compound & space group & case & observed & theory & calculated lowest direct band-gap energy E$_{dir}$ [eV] \\
\hline
LuBiO4 & P2/c & (001) surface, 10.8 Å film & - & HISS & 3.162 \\
Tl$_{2}$HSBr & P2$_{1}$/m, no. 11 & - & - & HSEsol & 2.406 \\
Ga$_{4}$AlN$_{3}$P$_{2}$ & C2, no. 5 & (100) facet, 15.4 Å film & - & HISS & 1.570 \\
ZrSnTe$_{4}$ & Cmc2$_{1}$, no. 36 & 2D sheet, 2 layers & - & HSE12 & 1.194 \\
Sn2Te5 & C2/m & (100) surface, 5.8 Å film & - & HISS & 1.764 \\
Cu2ZrSSeTe & C2/m & - & - & HSE06 & 1.138 \\
Cd2HgZn2Se5 & R3m & (11-20) surface, 4.2 Å film & - & HISS & 3.030 \\
InGa$_{3}$Se$_{3}$S & Pm, no. 6 & - & - & PBEsol+D3 & 0.841 \\
beta-TeI & - & 2D sheet, 2 layers & bulk TeI (α, P-1): optical gap = 1.32 eV (single crystal, 300 K, allowed transition, optical absorption) & HISS & 1.880 \\
GaAlN$_{2}$ & Cm, no. 8 & (010) facet, 4.7 Å film & - & HSE06@PBE & 2.846 \\
Pb$_{2}$CdSeTe$_{2}$ & C2/m, no. 12 & - & - & HSE06 & 1.168 \\
RbSbF$_{3}$Br & P$\bar{1}$, no. 2 & (010) facet, 20.4 Å film & - & HSE06 & 4.877 \\